First-principles data

At the r²SCAN molecular dynamics level, one impact of a neutral 25 eV Ne atom on amorphous SiO2 slab bearing 1.4 free OH groups per square nanometer (incident along the normal, on a line that passes 0.34 Å from O 0.6 Å below the top and 1.46 Å from Si 1.2 Å below the top, slab at 0 K) (remark: not checked against measurements; one trajectory, not a mean; a learned potential made the glass) shows a number of the slab's bonds left broken (between the atoms that remain, after relaxing) of 2 and a number of new bonds in the slab (between the atoms that remain, after relaxing) of 1.
At the r²SCAN molecular dynamics level, one impact of a neutral 25 eV Kr atom on pristine (100) facet of TiN (incident along the normal, aimed at a point 0.1 Å from the highest Ti atom, on a line that passes 0.10 Å from Ti 0.2 Å below the top and 0.10 Å from N 2.2 Å below the top, slab at 0 K) (remark: not checked against measurements; one trajectory, not a mean) shows a number of the slab's bonds left broken of 0.00.
At the r²SCAN molecular dynamics level, one impact of a neutral 25 eV Ar atom on (110) face of tungsten, initially clean, with 7.1 Cl per nm² added (incident along the normal, on a line that passes 1.48 Å from Cl 1.9 Å above the top and 0.57 Å from W at the top, slab at 0 K) (remark: not checked against measurements; one trajectory, not a mean) shows a number of the slab's bonds left broken (between the atoms that remain, after relaxing) of 8 and a number of new bonds in the slab (between the atoms that remain, after relaxing) of 7.